First-principles data

* HfZrO4 [Pc, No. 7], C_{O}–Ga_{Hf} complex, polar orthorhombic phase, Hf and Zr in alternate (001) planes, charge 0, spin 1/2, on the O site with 2 Hf and 1 Zr at a mean 2.11 Å, about C1 symmetry, nucleus: Zr with 7 O at 2.03 to 2.83 Å and 1 C at 2.31 Å, 2.31 Å from the atom with the most spin: DD-PBE0 on HSE06 geometries (remark: this charge is never the stable one; the isotropic part is numerically unsure by about 3 MHz; the isotropic part lacks core polarization) a_iso(⁹¹Zr) 12.0 MHz
* monoclinic ZrO2, Y_{Zr}–H_{i} complex, charge -1, spin 1/2, about C1 symmetry, nucleus: Zr with 7 O at 2.08 to 2.26 Å, 3.24 Å from the atom with the most spin: PBEsol on HSE06 geometries (remark: hardly checked against measurements for such a metal; this charge is never the stable one; much of the isotropic part may be the PAW potential's error; the isotropic part is numerically unsure by about 3 MHz; the orbital term is left out, and may be large; the isotropic part lacks core polarization) a_iso(⁹¹Zr) 19.5 MHz